Calculated properties

Within r²SCAN+rVV10, stannous oxide (P4/nmm, tetragonal) (litharge structure, in tension along [001], other stresses relaxed) is found to have an effective elastic modulus of the slowest sound wave at tensile strain ε = 11.2% of 2.2 GPa.
Si$_2$H$_6$* → SiH$_3$SiH$_2$* + H* on Mo$_3$Si(110), Si-terminated, 3.0 CO nm⁻² precoverage (supercell area of 1.35 nm²) was studied in harmonic transition-state theory on optB88-vdW//rev-vdW-DF2 (remark: the same calculation in rev-vdW-DF2 missed its lab check on clean surfaces' barriers; an adsorbate has partly split; the saddle has no imaginary mode on a rigid slab), where its 200 °C forward rate constant, log10(k/s⁻¹) equals 11.1, its 300 °C forward rate constant, log10(k/s⁻¹) equals 11.3, its 400 °C forward rate constant, log10(k/s⁻¹) equals 11.5 and its log10(k$_{rev}$/s⁻¹) at 300 °C, per site at unit coverages equals 9.3.